First-principles data

Crystal; Symmetry; System; Theory; Result
CuAu-ordered GaAlAs2; P-4m2; -; r²SCANh; "electronic permittivity 9.20; lowest optical vibration at Γ 96 cm⁻¹; highest vibration at Γ, with the longitudinal shift 400 cm⁻¹"
C1 Tc1 V2; R-3m; spin-orbit: if heavy; linear response in r²SCAN; electron-phonon coupling λ 0.67